- Hf$_{2}$S$_{5}$SeSn in P3m1: SevenNet-0+D3(BJ) (machine-learned potential) (remark: without LO-TO splitting) highest Γ-point phonon frequency 333 1/cm
- MgCdZn2Te4 in I-4: PET-MAD-S 1.6 (machine-learned potential) E$_{form}$ -0.71 eV/atom
- stannite-type CdCu$_{2}$Se$_{4}$Sn, uniaxially strained by +4.5% along [001]: PBEsol (remark: without LO-TO splitting) highest Γ-point phonon frequency 220 1/cm
- MgZn2Sc2O6 in R3m: HSE06 calculated smallest valence-to-conduction band gap at the same k-point 4.263 eV
- Cd$_{2}$HgTe$_{4}$Zn in P-4m2: DD-r²SCANH calculated E$_{g}$ 1.30 eV
- MnP-type GePt in Pnma, (100) plane strained biaxially by +1.5%: SevenNet-0 (machine-learned potential) (remark: without LO-TO splitting) highest Γ-point phonon frequency 192 1/cm
- Al$_{4}$InN$_{5}$ in R-3m: SCAN+rVV10 harmonic mean of the directional hole effective masses 0.827 m_e
- SrMgZrPt2 in I-4m2: PET-OMat-S (machine-learned potential) (remark: without LO-TO splitting) highest Γ-point phonon frequency 289 1/cm
- InSTe in Cmcm, at a pressure of 1.5 GPa: HSE06 (remark: without LO-TO splitting) highest Γ-point phonon frequency 257 1/cm
- Co$_{3}$Ni$_{2}$Pt in P4/mmm, constrained to the PtNi$_{2}$Al$_{3}$ lattice: HSE06 (remark: doubtful: the run may have ended in a false, metastable or unconverged electronic or spin state) density of states N(E) averaged over approximately E$_{F}$ ± 0.2 eV 0.397 states/eV per atom, spin polarisation near the Fermi level -46.67 %, maximum spin magnetic moment on a single atom 2.221 μB
- Al$_{3}$PtSi$_{2}$Y$_{3}$ in P-62m: LDA density of states N(E) averaged over approximately E$_{F}$ ± 0.2 eV 0.407 states/eV per atom
- Mo$_{2}$NbSi$_{4}$Ti in Pm: r2SCAN density ρ 6.353 g/cc, average distance from each atom to its closest neighbor 2.519 Å, unit cell dimension a 4.857 Å, unit-cell parameter b 3.992 Å, lattice parameter c 6.003 Å, lattice angle β of the conventional cell 91.69 deg